DFT results

We ran HSE06 on an O vacancy with added 2 H near the interface of orthorhombic Hf0.5Zr0.5O2(100) on amorphous SiO2 (3.0 Å into the orthorhombic Hf0.5Zr0.5O2 from interface 1) (remark: one site in one model; this method missed its lab check) and found that its isotropic Zr-91 hyperfine coupling constant of the atom with the largest spin density, charge state -1 is 88.7 MHz.
When V_O + 2 H near the a-ZrO2/a-SiO2 interface (0.3 Å into the a-ZrO2 from interface 1) is calculated with HSE06 (remark: one site in one model; this method missed its lab check), the isotropic Zr-91 hyperfine coupling constant of the atom with the largest spin density, charge state +1 is 34.3 MHz.
We ran HSE06 on an O vacancy near the interface of ZrO2/SiO2 on Si(001) (0.1 Å into the amorphous ZrO2 from interface 3, the second interface of SiO2 with ZrO2, at a site bonded to 1 Si + 2 Zr) (remark: one site in one model; this method missed its lab check) and found that its isotropic Zr-91 hyperfine coupling constant of the atom with the largest spin density, charge state +1 is -25.8 MHz.
We ran HSE06 on oxygen vacancy near the a-ZrO2/a-Al2O3 interface (interface 1, depth 0.1 Å into a-Al2O3, CN(Al) = 2, CN(Zr) = 1) (remark: one site in one model; this method missed its lab check) and found that its isotropic Zr-91 hyperfine coupling constant of the atom with the largest spin density, charge state +1 is -186.5 MHz.